Calculated properties

When the oxidative addition IrH(PF3)3(g) + H2O(g) → IrH2(OH)(PF3)3(g) is calculated with ωB97X-D3(BJ), the Hirshfeld (stockholder) charge of iridium in the product is -0.08 e.
We ran rev-vdW-DF2 on the reaction Al(N(CH3)2)Cl2* → AlCl2* + N(CH3)2* on Al/Cu-terminated θ-CuAl2(101) and found that its dTS(Al-N), breaking bond is 3.01 angstrom, its imaginary frequency of the transition state (magnitude, rigid slab) is 173 cm-1, its transition-state net Bader charge of the adsorbate is -0.35 e and its ZPE(TS) − ZPE(reactant state) is -0.04 eV.
When a substitutional Mn impurity at the Ga site adjacent to a Ga vacancy in wurtzite GaN (q = -2, S = 3/2, approximate Cs symmetry) is calculated with DD-PBE0 on HSE06 geometries (remark: may be spin-contaminated), the N↑ − N↓ summed over all Ga atoms is 0.10 electrons, the N↑ − N↓ summed over all Mn atoms is 3.09 electrons and the N↑ − N↓ summed over all N atoms is -0.19 electrons.
We ran RPBE//rev-vdW-DF2 on the reaction Mo(CH2CHCH2)Cp(CO)2* → MoCp(CO)2* + CH2CHCH2* on Mo(110) precovered with 9.1 CO per nm² (1.75 nm² surface supercell) (remark: the barrier may be far too high, as the path may not begin at the reactant's lowest pose; the clean surface's value is doubtful) and found that its change in apparent activation energy relative to the clean surface, both measured from the gas phase is 4.51 eV.
When one Ne atom on free-standing monolayer 1H-MoS2 with two S vacancies, one in each face and as close as they can be is calculated with HSE06-D3(BJ) on r²SCAN+rVV10 geometries (remark: r2SCAN+rVV10 missed its lab check on the few such cases measured), the E(physisorbed system) − E(clean surface) − E(free adsorbate) is -0.064 eV.
When the aqueous species SrBr(H2O)6⁺ (PBPY-7, singlet) is calculated with B3LYP-D4/C-PCM with no outer waters, the max. harmonic vib. freq. is 3852 cm-1.
When an In atom (neighbours O at 2.08, 2.11, 2.13, 2.13, 2.38 and 2.41 Å; nearest metal Ga at 3.05 Å) in amorphous In-Ga-Zn oxide (In:Ga:Zn = 2:3:1) (defect-free, quenched sample 5) is calculated with r2SCAN (remark: not checked against measurements; a learned potential made the glass), the ΔEB(In 1s, initial state) with respect to the pristine-film In average is 0.01 eV.
We ran CCSD(T)//ωB97X-D3(BJ) on the gas-phase ligand exchange ZrHF3 + SiH4 → ZrH2F2 + SiH3F (remark: not checked against measurements) and found that its ΔHr(T = 298 K) is 108.9 kJ/mol.
We ran ωB97M-V//r²SCAN+rVV10 with a CCSD(T) cluster correction on the ligand transfer F* + CF3COOH → CF3COO* + HF, which hands CF3COO to a top Si atom (originally bonded to 3 O and 1 F) on (101) surface of α-cristobalite SiO2 with 4.9 F/nm² (surface unit cell of 1.63 nm²) (remark: r2SCAN+rVV10 missed its lab check on barriers) and found that its barrier height measured from the adsorbed state is 1.39 eV, its energy of the transition state relative to the isolated reactants is 0.89 eV, its Ea,rev (from the adsorbed products) is 0.18 eV and its effective activation energy Ea,eff (largest uphill climb from any state to a later one, desorption included) is 1.39 eV.
When the gas-phase conversion of SiCl(CH3)3 to Si(CH3)3(SCH3) via protonolysis by CH3SH with release of HCl is calculated with transition-state theory with Eckart tunneling on CCSD(T)//ωB97X-D3(BJ) (remark: the same calculation in ωB97M-V missed its lab check on rates), the common logarithm of the high-pressure limiting rate coefficient in cm³ molecule⁻¹ s⁻¹ at 100 °C is -35.3, the common logarithm of the high-pressure limiting rate coefficient in cm³ molecule⁻¹ s⁻¹ at 200 °C is -30.9, the common logarithm of the high-pressure limiting rate coefficient in cm³ molecule⁻¹ s⁻¹ at 300 °C is -28.0 and the common logarithm of the high-pressure limiting rate coefficient in cm³ molecule⁻¹ s⁻¹ at 400 °C is -26.0.
When polar orthorhombic (Pca21) ZrO2 with Be on 3.12% of the cation sites and compensating vacancies on 1.56% of the O sites (clamped to the polar phase's (111) plane at -2% biaxial strain, in its own lowest orientation, one quasi-random Zr31BeO63 cell) is calculated with PBEsol (remark: not checked against measurements), the smallest of the three pseudocubic lattice parameters is 5.019 angstrom, the intermediate pseudocubic lattice parameter is 5.030 angstrom and the largest of the three pseudocubic cell lengths is 5.214 angstrom.
When a Ga atom (bonded to 4 O; to 5 O without the defect; 3.35 Å from the defect) at an O vacancy with one H 3.2 Å away (charge -1; as H on metal; the missing O was bonded to 1 In, 1 Ga and 2 Zn; the metals nearest to the vacant site are Ga at 1.5 Å, In at 1.9 Å, Zn at 2.2 Å, In at 3.0 Å and In at 3.6 Å) in amorphous In-Ga-Zn oxide (In:Ga:Zn = 2:1:2) is calculated with r2SCAN (remark: such values missed their lab check; a learned potential made the glass; metals trap two of the electrons, and in HSE06 such forms are almost never as stable as charge +1), the ⁷¹Ga QCC (C_Q) is -20.4 MHz and the asymmetry parameter of the nuclear quadrupole interaction is 0.43.